Within r²SCAN, the (001) surface plane of SnBeAsP in I212121, no. 24 (top layer a half layer of As, then BeSn) is found to have an empty surface states below conduction bottom of 0.55 eV and a tensile surface stress averaged over directions of 1.1 N/m.

Within r2SCAN+U, the (100) surface plane of Mg2TiO5B in Pbam, no. 55 (top layer a half layer of Mg, then 2 O, O, 2 O, B, Ti, Ti, B, 2 O, O, 2 O, 4 Mg and 2 O) is found to have an empty surface states below conduction bottom of 0.94 eV and a tensile surface stress averaged over directions of 1.2 N/m.

Within r²SCAN, the (010) surface plane of manganese tetraphosphide in Cc, no. 9 (top layer 2 P, then P) is found to have an empty surface states below conduction bottom of 0.63 eV and a tensile surface stress averaged over directions of 0.4 N/m.

The (0001) surface plane of 1:2 ordered perovskite barium magnesium niobate (top layer a half layer of Mg, then BaO3) was studied in r²SCAN, where its empty surface states below conduction bottom equals 0.22 eV and its tensile surface stress averaged over directions equals -1.5 N/m.

Within r²SCAN, the (102) surface plane of ZnPr2BaO5 in I4/mcm, no. 140 (top layer Pr, then O) (remark: 4f levels left out) is found to have an empty surface states below conduction bottom of 0.22 eV and a tensile surface stress averaged over directions of 0.3 N/m.

Within r²SCAN, the (100) surface plane of Ge2SiO6 in C2/c, no. 15 (top layer a half layer of Ge2O2, then 2 O) is found to have an empty surface states below conduction bottom of 0.44 eV and a tensile surface stress averaged over directions of -0.5 N/m.

Within r2SCAN+rVV10, the (151) surface plane of In2Ba4O7 in Cmcm, no. 63 (top layer a half layer of Ba, then InO2) is found to have an empty surface states below conduction bottom of 1.01 eV and a tensile surface stress averaged over directions of 1.6 N/m.

The (10-11) surface of Nb2O3 in R-3 (ending in O over O and 2 Nb) was studied in r²SCAN, where its empty surface states below conduction bottom equals 0.32 eV and its tensile surface stress averaged over directions equals 0.2 N/m.

Within r2SCAN+U, the (101) surface plane of NaFe(SO4)F·2H2O in P21/m, no. 11 (top layer 2 H, then 2 H, 2 O, O and NaS) is found to have an empty surface states below conduction bottom of 0.10 eV and a tensile surface stress averaged over directions of 0.3 N/m.

Within r²SCAN, the (101) surface of Sr2CuInO3S in P4/nmm (ending in O over In) is found to have an empty surface states below conduction bottom of 0.83 eV and a tensile surface stress averaged over directions of 1.1 N/m.

The (100) surface of LiSrBi in Pnma (ending in half a plane of Sr over Li, Bi, Bi, Li, 2 Sr and Li) was studied in r2SCAN+rVV10, where its empty surface states below conduction bottom equals 0.60 eV and its tensile surface stress averaged over directions equals 0.1 N/m.

The (10-10) surface plane of NiMgBaF6 in P-31c, no. 163 (top layer Ni (out of MgNi), then a half layer of F, a half layer of F, Mg (out of MgNi) and Ba2F4) was studied in r2SCAN+U, where its empty surface states below conduction bottom equals 1.63 eV and its tensile surface stress averaged over directions equals 0.3 N/m.

Within r²SCAN, the (210) surface plane of luzonite-type In0.25Ga0.75P in P-43m, no. 215 (top layer a half layer of Ga, then P) is found to have an empty surface states below conduction bottom of 0.31 eV and a tensile surface stress averaged over directions of 1.5 N/m.

The (101) surface plane of CuBa2O3 in Immm, no. 71 (top layer Ba, then O) was studied in r²SCAN (remark: The ionisation energy lies outside the usual range, so it may be wrong), where its empty surface states below conduction bottom equals 0.10 eV and its tensile surface stress averaged over directions equals 1.2 N/m.

The (101) surface of BaNd2PtO5 in P4/mbm (ending in Nd over 2 O) was studied in r²SCAN (remark: 4f levels left out), where its empty surface states below conduction bottom equals 1.54 eV and its tensile surface stress averaged over directions equals 1.3 N/m.

The (110) surface of Co(OH)2 in C2/m (ending in OH over Co) was studied in r2SCAN+U+rVV10, where its empty surface states below conduction bottom equals 0.32 eV and its tensile surface stress averaged over directions equals 1.2 N/m.